Computed values

Q: What does r2SCAN+rVV10 give for Bi2RhSr (No. 129)?
A: The maximum ρλ over the transport axes is 148 ×10⁻¹⁶ Ω m² and the spin polarisation of the current is 0.0 %.

Task: estimate the r2SCAN result for Cr2AlMnSe6 (No. 146).
Answer: maximum ρλ over the transport axes 151 ×10⁻¹⁶ Ω m² and spin polarisation of the current 100 %

Task: estimate the r2SCAN result for RhNb4 (No. 69).
Answer: maximum ρλ over the transport axes 12.7 ×10⁻¹⁶ Ω m²

Task: estimate the r2SCAN result for In6La2Sr (No. 191).
Answer: maximum ρλ over the transport axes 23.2 ×10⁻¹⁶ Ω m²

Q: What does r2SCAN give for Mo2W3Ta2 (No. 12)?
A: The maximum ρλ over the transport axes is 9.97 ×10⁻¹⁶ Ω m².

Task: estimate the r2SCAN result for LaY4Sc (C2/m).
Answer: maximum ρλ over the transport axes 56.0 ×10⁻¹⁶ Ω m²

Task: estimate the r2SCAN result for Al3Zn2Ag7 (No. 10).
Answer: maximum ρλ over the transport axes 14.8 ×10⁻¹⁶ Ω m²

Q: What does r2SCAN give for Pd2RhSc (No. 123)?
A: The maximum ρλ over the transport axes is 9.06 ×10⁻¹⁶ Ω m².

Task: estimate the r2SCAN result for Zn8Au3Ba3 (No. 12).
Answer: maximum ρλ over the transport axes 55.6 ×10⁻¹⁶ Ω m²

Task: estimate the r2SCAN result for SnNi2LaN (No. 63).
Answer: maximum ρλ over the transport axes 37.1 ×10⁻¹⁶ Ω m²

Q: What does r2SCAN give for LaAu2ZnSi (I-4m2)?
A: The maximum ρλ over the transport axes is 24.2 ×10⁻¹⁶ Ω m².

Task: estimate the r2SCAN result for SnHfAg2 (No. 123).
Answer: maximum ρλ over the transport axes 29.5 ×10⁻¹⁶ Ω m²

Q: What does r2SCAN give for NiSc2S (No. 63)?
A: The maximum ρλ over the transport axes is 54.7 ×10⁻¹⁶ Ω m².

Q: What does r2SCAN give for Rh3ErB2 (No. 191)?
A: The maximum ρλ over the transport axes is 30.6 ×10⁻¹⁶ Ω m².

Q: What does r2SCAN give for Ca2Co5B4 (Fmmm)?
A: The maximum ρλ over the transport axes is 19.4 ×10⁻¹⁶ Ω m² and the spin polarisation of the current is -4 %.

Task: estimate the r2SCAN result for Al4IrBa (No. 51).
Answer: maximum ρλ over the transport axes 28.2 ×10⁻¹⁶ Ω m²